Computed values

compound & symmetry & case & functional & remark & result & lab value \\
\hline
GeSeSn2Te3 & Cm & - & DFT-HSE06 & - & density of states N(E) averaged over approximately EF ± 0.4 eV 0.313 states/eV per atom; mixing energy relative to Sn2GeTe4 and Sn2GeSe4 in the C2/m structure -3.411 meV/atom & - \\
CaAg6Al6 & C2/m & In substituting for Ag (site 3 of 3), 1 in 12 & DFT-PBEsol & - & density of states N(E) averaged over approximately EF ± 0.4 eV 0.301 states/eV per atom & - \\
lanthanum copper fluoride LaCu2F8 & I422 & - & DFT-PBEsol & - & unit-cell edge length a 5.512 angstrom; cell parameter along the c axis 10.60 angstrom & - \\
magnesium lead bromide MgPbBr4 & P2/m & - & rVV10 & - & calculated Eg 2.71 eV & - \\
Nb2VAu intermetallic & P4/mmm & (110) face, slab thickness = 11.4 Å & HISS & - & work function φ 4.36 eV & - \\
ordered Cd0.25Hg0.5Zn0.25S & I-42m & antimony atom occupying a sulfur lattice site (Sb_S), 1 in every 16 substituted & DD-PBE0 & doubtful & total spin magnetic moment of the cell 1 Bohr magnetons & - \\
S5SeSr6 & C2/m & (010) face, slab thickness = 6.4 Å & DFT-HSE06 & - & average nearest-neighbor distance 2.973 angstrom; slab thickness d between the centres of the outermost atoms 4.197 angstrom; shortest interatomic distance 2.934 angstrom & - \\
Pt2CuIn4 intermetallic & R-3m & (11-20) face, slab thickness = 4.3 Å & DFT-PBEsol & - & γ_surf 0.98 J m⁻² & - \\
Ca2ZnGa7 & P-4m2 & neutral C interstitial, 30-atom cell, from the pure elements & DFT-r2SCAN & - & ΔEf 2.71 eV & - \\
Fe3Pd4Ni2 intermetallic & C2/m & - & EAM (force field) & - & θD from the mean sound velocity 306.2 K & - \\
LaYCu2Hf4N8 & Amm2 & - & DFT-PBEsol & - & VRH shear modulus G 127.7 GPa; Young's modulus (Voigt–Reuss–Hill average) 318.9 GPa; maximum phonon frequency at Γ (simulation cell) 734.5 cm^-1; mixing energy relative to LaCuHf2N4 and YCuHf2N4 in the Cmcm structure 3.276 meV/atom; ν_VRH 0.249; vL (polycrystal) 6.138 km/s & - \\
inverse Heusler Fe2CoSi & F-43m & (110) surface, 3.9 Å film & DFT-r2SCAN & - & net magnetization 1.80 μB per atom & - \\
FHMgO & Pmn2_1 & - & DFT-PBEsol & - & compression modulus 98 GPa & - \\
L10 FeNi & - & (110) face, slab thickness = 10.5 Å & DFT-r2SCAN & - & density of states N(E) averaged over approximately EF ± 0.2 eV 0.767 states/eV per atom; maximum local spin moment 3.162 Bohr magnetons & - \\
Ge2I6Mg & C2/m & nanosheet, 2 ML & r2SCAN+rVV10 & - & valence band maximum below the vacuum level 5.95 eV & - \\
Mo3S6Se2Ta & P-6m2 & phosphorus atom occupying a sulfur lattice site (P_S) (site 3 of 3), 1 in every 18 substituted & rVV10 & - & density of states N(E) averaged over approximately EF ± 0.4 eV 0.315 states/eV per atom & - \\
silver copper iodide Ag3CuI4 & I-42m & neutral copper vacancy defect (v_Cu), 32 atoms per supercell, pure elements as reference & DFT-r2SCAN & - & ΔEf 0.19 eV & - \\
Ca3LiO6Sb & R-3c & zinc atom occupying a calcium lattice site (Zn_Ca), 1 in every 12 substituted & HSEsol & - & calculated widest gap in the density of states around EF 4.904 eV; calculated highest occupied to lowest unoccupied eigenvalue gap 4.904 eV & - \\
UNi4In intermetallic & F-43m & germanium atom occupying an indium lattice site (Ge_In), 1 in every 4 substituted & OFR2 & - & density of states N(E) averaged over approximately EF ± 0.4 eV 1.201 states/eV per atom; maximum local spin moment 1.086 Bohr magnetons & - \\
ordered Ga0.8Al0.2Sb & I-4 & (100) face, slab thickness = 14.5 Å & HISS & - & calculated minimum direct band gap 1.259 eV & Ga0.8Al0.2Sb (alloy, F-43m): band gap = 0.94 eV (300 K, cast ingot, p-type 8.6e17 to 2.8e18 cm-3, optical) \\
CaAg2Ga intermetallic & R-3m & (10-10) face, slab thickness = 3.9 Å & DFT-PBEsol & - & density of states N(E) averaged over approximately EF ± 0.2 eV 0.518 states/eV per atom & - \\
Ba3Ag8 & Immm & - & BEEF-vdW & - & density of states N(E) averaged over approximately EF ± 0.4 eV 0.387 states/eV per atom & - \\
HfAg intermetallic & P4/nmm & (001) face, slab thickness = 6.5 Å & rev-vdW-DF2 & - & γ_surf 3.02 J m⁻² & - \\
CoNiSi2 & P21 & (100) surface, 8.8 Å film & DFT-PBEsol & - & density of states N(E) averaged over approximately EF ± 0.2 eV 0.653 states/eV per atom & - \\
Al2NP & Pmc2_1 & (110) face, slab thickness = 6.0 Å & HISS & doubtful: it includes the strain energy of another functional's geometry & γ_surf 0.96 J m⁻² & - \\
hP12-B2W & P6_3/mmc & bismuth atom occupying a tungsten lattice site (Bi_W), 6.25% Bi doping & DFT-r2SCAN & - & unit-cell edge length a 3.027 angstrom; cell parameter along the c axis 14.19 angstrom; average of the 10 shortest interatomic distances from the doping site 2.556 angstrom; volume change per atom 2.764 % & - \\
AsC2InTa4 & P-6m2 & neutral indium antisite on the arsenic site (In_As), 32-atom simulation cell & DFT-PBEsol & - & density of states N(E) averaged over approximately EF ± 0.4 eV 0.361 states/eV per atom & - \\
ZnPSeS2 & C2/m & sheet, 2 layers & mTASK & - & valence band maximum below the vacuum level 6.13 eV & - \\
MnPt3 & P63/mmc & (0001) surface, 6.7 Å film & DFT-PBEsol & - & work function φ 5.41 eV & - \\
Sr3Ga3Al2 & P21/m & - & DFT-r2SCAN & - & unit-cell edge length a 4.655 angstrom; unit cell dimension b 15.54 angstrom; cell parameter along the c axis 6.145 angstrom & - \\
Pd15AgSn4 intermetallic & P4/mmm & gallium atom occupying a tin lattice site (Ga_Sn) (site 2 of 2), 1 in every 8 substituted & DFT-r2SCAN & - & unit-cell edge length a 4.000 angstrom; cell parameter along the c axis 19.72 angstrom; average of the 12 shortest interatomic distances from the doping site 2.789 angstrom; volume change per atom -0.855 % & - \\
aluminate sodalite Al6Cd4O12S & - & neutral aluminum vacancy defect (v_Al), 46-atom simulation cell & AM05 & - & total spin magnetic moment of the cell 3.001 Bohr magnetons; maximum local spin moment 0.518 Bohr magnetons & - \\